First-principles data

## rhombohedral ordered InSe0.75S0.25 (R3m), +1% [11-20] uniaxial strain, lateral dimensions fixed
rVV10 results
lowest optical phonon at the zone centre (negative if imaginary): 19.23 cm⁻¹

## orthorhombic WO3 (Pbcm), -0.75% axial strain in the [100] direction
PBEsol results
lowest optical phonon at the zone centre (negative if imaginary): -68.55 cm⁻¹

## YSc3Al4Pb4 (Cm), on the lattice of YSc3Al4Ge4
SevenNet-0 (machine-learned potential) results
lowest optical phonon at the zone centre (negative if imaginary): 40.35 cm⁻¹

## cubic TaIrGe (F-43m)
PBEsol results
lowest optical phonon at the zone centre (negative if imaginary): 181.3 cm⁻¹
mean electronic relative permittivity: 18.42
long-wavelength refractive index (mean over directions): 4.292
birefringence (extraordinary less ordinary index): 0.000

## monoclinic K2TlInO4 (P2/m)
MACE-MPA-0+D3(BJ) (machine-learned potential) results
lowest optical phonon at the zone centre (negative if imaginary): 86.45 cm⁻¹

## Si2CSn (Fmm2), +3% biaxial strain in the (010) plane
r2SCAN results
lowest optical phonon at the zone centre (negative if imaginary): 144.0 cm⁻¹

## TaPd6Sn (P4/mmm)
MACE-MPA-0 (machine-learned potential) results
lowest optical phonon at the zone centre (negative if imaginary): 82.47 cm⁻¹

## ScInAuAl (Pmmm)
PBEsol results
lowest optical phonon at the zone centre (negative if imaginary): 57.01 cm⁻¹

## rhombohedral Cd3Hg2SeTe4 (R3m)
PBEsol results
lowest optical phonon at the zone centre (negative if imaginary): 16.74 cm⁻¹

## HgRhF6 (R-3)
PBEsol results
lowest optical phonon at the zone centre (negative if imaginary): 101.1 cm⁻¹

## rhombohedral Ag3AuTeSe (R3), -1.6% (0001) biaxial strain
r2SCAN results
lowest optical phonon at the zone centre (negative if imaginary): 47.03 cm⁻¹

## orthorhombic Nb3V2Cr (Cmmm)
PBEsol results
lowest optical phonon at the zone centre (negative if imaginary): 119.5 cm⁻¹

## tetragonal Cs2SnCl3Br (I4mm)
r2SCAN results
remark: doubtful
lowest optical phonon at the zone centre (negative if imaginary): -74.69 cm⁻¹

## tetragonal CdSc2O4 (P-42m), same cell size and shape as CdGa2O4
PBEsol results
remark: doubtful: two programs disagree under PBEsol
lowest optical phonon at the zone centre (negative if imaginary): 17.23 cm⁻¹

## SrPdH6 (R-3m), -1.5% uniaxial strain along [0001]
r2SCAN results
lowest optical phonon at the zone centre (negative if imaginary): 89.53 cm⁻¹
mean electronic relative permittivity: 4.891
long-wavelength refractive index (mean over directions): 2.212
birefringence (extraordinary less ordinary index): 0.059

## 4H hexagonal Ag, -1% (0001) biaxial strain
GFN1-xTB (tight binding) results
lowest optical phonon at the zone centre (negative if imaginary): 43.00 cm⁻¹

## orthorhombic Sr2Ru4Si3Ge (Amm2), at a pressure of 10 GPa
MACE-MPA-0 (machine-learned potential) results
lowest optical phonon at the zone centre (negative if imaginary): 110.3 cm⁻¹

## orthorhombic Y2O3 (Pbcn), at a pressure of 20 GPa
PBEsol results
lowest optical phonon at the zone centre (negative if imaginary): 77.12 cm⁻¹
mean electronic relative permittivity: 4.450
long-wavelength refractive index (mean over directions): 2.109
measured: Y2O3 (Ia-3) at ambient pressure: electronic permittivity = 3.7 (from n squared), refractive index = 1.915 (at 589 nm, 6-coordinate polymorph)

## MgAg2SiTe4 (I-42m)
PBEsol results
lowest optical phonon at the zone centre (negative if imaginary): 29.50 cm⁻¹

## monoclinic In5GaAs2Sb4 (C2), +1.5% (001) biaxial strain
PET-OMAD-S (machine-learned potential) results
lowest optical phonon at the zone centre (negative if imaginary): 39.58 cm⁻¹

## monoclinic La3YSc2Se3S3 (Cm)
PET-OMAD-S (machine-learned potential) results
lowest optical phonon at the zone centre (negative if imaginary): 83.52 cm⁻¹

## Ti3Ru (Cmcm)
PBEsol results
lowest optical phonon at the zone centre (negative if imaginary): 123.8 cm⁻¹
electron-phonon coupling constant λ: 0.528
electrons' mean free path at 300 K: 3.461 nm

## solid hydrogen peroxide (HO), at a pressure of 2 GPa
MACE-MPA-0+D3(BJ) (machine-learned potential) results
lowest optical phonon at the zone centre (negative if imaginary): 73.84 cm⁻¹

## Y3Sb2S (P-3m1)
MACE-MPA-0 (machine-learned potential) results
lowest optical phonon at the zone centre (negative if imaginary): 76.84 cm⁻¹